When S incorporated on the F sublattice (S_F) in a sheet of UO2F2 (1 in 14) is calculated with DFT (PBEsol), the substitution energy is 5.5 eV.
We ran DFT-LDA on Be incorporated on the Cu sublattice (Be_Cu) in copper mercury tin telluride Cu2HgSnTe4 in No. 121 (1 in 8) (remark: doubtful: it includes the strain energy of another functional's geometry) and found that its substitution energy is 0.1 eV.
We ran r²SCAN+rVV10 on Ni incorporated on the vanadium sublattice (Ni_V) in zircon-type LuVO4 (1 in 6) and found that its substitution energy is 9.6 eV.
We ran MS-PBEl on Au incorporated on the Pd sublattice (Au_Pd) (site 3 of 3) in lanthanum palladium gallium arsenide La2Pd4GaAs3 in No. 21 (1 in 12) (remark: doubtful: it includes the strain energy of another functional's geometry) and found that its substitution energy is 0.6 eV.
When C incorporated on the Si sublattice (C_Si) in scandium silicide Sc4Si3 in No. 220 (1 in 12) is calculated with DFT (PBEsol), the substitution energy is 1.7 eV.
When Si incorporated on the Ga sublattice (Si_Ga) (site 2 of 2) in ordered Ga0.6Al0.4As in No. 119 (1 in 9) is calculated with PET-MAD-S 1.6 (machine-learned potential), the substitution energy is 0.8 eV.
We ran DFT (PBEsol) on As incorporated on the Sb sublattice (As_Sb) in ordered Ga0.5Al0.5Sb in No. 21 (1 in 16) and found that its substitution energy is -0.1 eV.
We ran MACE-MPA-0 (machine-learned potential) on Ag incorporated on the Cd sublattice (Ag_Cd) (site 3 of 4) in Cd4Zn4Se7Te in No. 156 (1 in 12) and found that its substitution energy is 0.7 eV.